{"compound": "tetragonal Ag3Au", "space_group": "I4/mmm, tetragonal", "system": "under biaxial strain of -3% in the (001) plane", "method": "MACE-MPA-0 (machine-learned potential)", "lowest zone-center optical phonon frequency (negative if imaginary) [1/cm]": 78.80}
{"compound": "rhombohedral ordered Sr0.5Ca0.5Br", "space_group": "R-3m, rhombohedral", "system": "uniaxial [1-100] strain of -3%", "method": "HSE06", "lowest zone-center optical phonon frequency (negative if imaginary) [1/cm]": 24.57}
{"compound": "In2Al2PAs3", "space_group": "P-4m2", "system": "-1% biaxial strain in the (110) plane", "method": "PET-MAD-S 1.6+D3(BJ) (machine-learned potential)", "lowest zone-center optical phonon frequency (negative if imaginary) [1/cm]": 58.95}
{"compound": "trigonal ordered AlAs0.75Sb0.25", "space_group": "P3m1, trigonal", "method": "PET-OMat-S (machine-learned potential)", "lowest zone-center optical phonon frequency (negative if imaginary) [1/cm]": 46.04, "directionally averaged lattice thermal conductivity κL at 300 K [W/(m K)]": 28.47, "phonon thermal conductivity κph in the plane normal to c at 300 K [W/(m K)]": 33.74, "lattice contribution to the c-axis thermal conductivity at 300 K [W/(m K)]": 17.93, "isotropic average of the lattice thermal conductivity tensor at 300 K in the absence of isotopic disorder [W/(m K)]": 28.66}
{"compound": "W2RuCuAl8", "space_group": "P312", "method": "GGA-PBEsol", "lowest zone-center optical phonon frequency (negative if imaginary) [1/cm]": 75.20}
{"compound": "Ta2WMo", "space_group": "Fm-3m", "method": "r²SCAN", "lowest zone-center optical phonon frequency (negative if imaginary) [1/cm]": 169.2}
{"compound": "orthorhombic CuV3", "space_group": "Cmmm, orthorhombic", "method": "GGA-PBEsol", "lowest zone-center optical phonon frequency (negative if imaginary) [1/cm]": 94.91, "λep": 0.610, "electron mean free path at 300 K [nm]": 3.511}
{"compound": "BaYO2Cl", "space_group": "P4mm", "method": "r²SCAN", "lowest zone-center optical phonon frequency (negative if imaginary) [1/cm]": 111.7, "directionally averaged lattice thermal conductivity κL at 300 K [W/(m K)]": 9.092, "phonon thermal conductivity κph in the plane normal to c at 300 K [W/(m K)]": 11.76, "lattice contribution to the c-axis thermal conductivity at 300 K [W/(m K)]": 3.753, "isotropic average of the lattice thermal conductivity tensor at 300 K in the absence of isotopic disorder [W/(m K)]": 9.135}
{"compound": "TiSnO4", "space_group": "I41/amd", "system": "on the lattice of HfSnO4", "method": "r²SCAN", "lowest zone-center optical phonon frequency (negative if imaginary) [1/cm]": -137.1}
{"compound": "Sn2Ge3", "space_group": "Imma", "method": "PET-OMAD-S (machine-learned potential)", "remark": "metallic, and in good metals electrons carry most of the heat; the lattice part leaves out scattering by electrons, so may be too high", "lowest zone-center optical phonon frequency (negative if imaginary) [1/cm]": 36.28, "directionally averaged lattice thermal conductivity κL at 300 K [W/(m K)]": 10.82, "isotropic average of the lattice thermal conductivity tensor at 300 K in the absence of isotopic disorder [W/(m K)]": 11.30}
{"compound": "tetragonal AgAuPt2Zr8", "space_group": "I4/mmm, tetragonal", "system": "under biaxial strain of -0.8% in the (100) plane", "method": "MACE-MPA-0 (machine-learned potential)", "lowest zone-center optical phonon frequency (negative if imaginary) [1/cm]": 47.69}
{"compound": "rhombohedral graphite (C)", "space_group": "R-3m, rhombohedral", "system": "under biaxial strain of -2.4% in the (0001) plane", "method": "r²SCAN+rVV10", "lowest zone-center optical phonon frequency (negative if imaginary) [1/cm]": 871.2}
{"compound": "orthorhombic ordered PbGe0.5Si3.5", "space_group": "Imm2, orthorhombic", "method": "r²SCAN", "lowest zone-center optical phonon frequency (negative if imaginary) [1/cm]": 38.22, "directionally averaged lattice thermal conductivity κL at 300 K [W/(m K)]": 22.34, "isotropic average of the lattice thermal conductivity tensor at 300 K in the absence of isotopic disorder [W/(m K)]": 23.23}
{"compound": "tetragonal Al2NbPt", "space_group": "P4/mmm, tetragonal", "system": "uniaxial [001] strain of +1.5%", "method": "r²SCAN", "lowest zone-center optical phonon frequency (negative if imaginary) [1/cm]": 94.55}
{"compound": "monoclinic CoI6Pb2", "space_group": "C2/m, monoclinic", "method": "rVV10", "lowest zone-center optical phonon frequency (negative if imaginary) [1/cm]": 12.95}
{"compound": "tetragonal Cl4Cu2Mg", "space_group": "P-42m, tetragonal", "method": "GGA-PBEsol", "lowest zone-center optical phonon frequency (negative if imaginary) [1/cm]": 43.08, "⟨ε∞⟩": 3.721, "isotropically averaged refractive index n(λ → ∞)": 1.929, "signed birefringence (nε − nω)": -0.062}
{"compound": "CdSnSb2", "space_group": "I-42d", "system": "+1.2% biaxial strain in the (100) plane", "method": "r²SCAN", "lowest zone-center optical phonon frequency (negative if imaginary) [1/cm]": 35.82}
{"compound": "rhombohedral ordered Hg0.75Zn0.25Se", "space_group": "R3m, rhombohedral", "system": "under biaxial strain of -1% in the (11-20) plane", "method": "MACE-MPA-0 (machine-learned potential)", "lowest zone-center optical phonon frequency (negative if imaginary) [1/cm]": 17.53}
{"compound": "In3Ga3SSe5", "space_group": "Cm", "method": "SevenNet-0+D3(BJ) (machine-learned potential)", "lowest zone-center optical phonon frequency (negative if imaginary) [1/cm]": 34.64}
{"compound": "Y2PdGe", "space_group": "Amm2", "method": "PET-OMat-S (machine-learned potential)", "lowest zone-center optical phonon frequency (negative if imaginary) [1/cm]": 91.15}
{"compound": "trigonal C3Nb2Ta3V", "space_group": "P3m1, trigonal", "method": "GGA-PBEsol", "lowest zone-center optical phonon frequency (negative if imaginary) [1/cm]": 53.39, "ρph(300 K) in the ab plane [uOhm cm]": 29.65, "c-axis ρe-ph at 300 K [uOhm cm]": 32.66, "λep": 0.208, "electron mean free path at 300 K [nm]": 11.87}
{"compound": "rhombohedral AlBGa4N6", "space_group": "R3, rhombohedral", "system": "pressure: 2 GPa", "method": "GGA-PBEsol", "lowest zone-center optical phonon frequency (negative if imaginary) [1/cm]": 160.3}
{"compound": "hexagonal AsK4Na2P", "space_group": "P-6m2, hexagonal", "method": "PET-OMat-S+D3(BJ) (machine-learned potential)", "lowest zone-center optical phonon frequency (negative if imaginary) [1/cm]": 60.26}
{"compound": "orthorhombic Ti2V3", "space_group": "Fmmm, orthorhombic", "method": "r²SCAN", "lowest zone-center optical phonon frequency (negative if imaginary) [1/cm]": -27.24}
{"compound": "Mg2Sc2Ir4B", "space_group": "I4/mmm", "method": "PET-OMat-S (machine-learned potential)", "lowest zone-center optical phonon frequency (negative if imaginary) [1/cm]": 84.41}
{"compound": "monoclinic HNaTe", "space_group": "P21/m, monoclinic", "method": "GGA-PBEsol", "remark": "doubtful: two programs disagree under PBEsol", "lowest zone-center optical phonon frequency (negative if imaginary) [1/cm]": -149.9}
{"compound": "tetragonal Ru3Ta4W", "space_group": "I4/mmm, tetragonal", "method": "SevenNet-l3i5 (machine-learned potential)", "lowest zone-center optical phonon frequency (negative if imaginary) [1/cm]": 28.17}
{"compound": "Y3Pt2Zn", "space_group": "P4/mmm", "method": "MACE-MPA-0 (machine-learned potential)", "lowest zone-center optical phonon frequency (negative if imaginary) [1/cm]": 48.26}
{"compound": "rhombohedral HgMg2Se5Zn2", "space_group": "R3m, rhombohedral", "system": "uniaxial [11-20] strain of +3%", "method": "HSE06", "lowest zone-center optical phonon frequency (negative if imaginary) [1/cm]": 23.69}
{"compound": "monoclinic ordered Ge0.125Si0.875", "space_group": "Cm, monoclinic", "system": "under biaxial strain of -1.6% in the (001) plane", "method": "Tersoff (force field)", "lowest zone-center optical phonon frequency (negative if imaginary) [1/cm]": 140.2}
{"compound": "tetragonal ordered GaAs0.5Sb0.5", "space_group": "P-4m2, tetragonal", "system": "under biaxial strain of +1.5% in the (001) plane", "method": "r²SCAN", "lowest zone-center optical phonon frequency (negative if imaginary) [1/cm]": 59.20, "directionally averaged lattice thermal conductivity κL at 300 K [W/(m K)]": 20.13, "phonon thermal conductivity κph in the plane normal to c at 300 K [W/(m K)]": 21.53, "lattice contribution to the c-axis thermal conductivity at 300 K [W/(m K)]": 17.34, "isotropic average of the lattice thermal conductivity tensor at 300 K in the absence of isotopic disorder [W/(m K)]": 20.54}
{"compound": "Ag2SiTeO6", "space_group": "R3", "method": "HSE06", "lowest zone-center optical phonon frequency (negative if imaginary) [1/cm]": 79.40}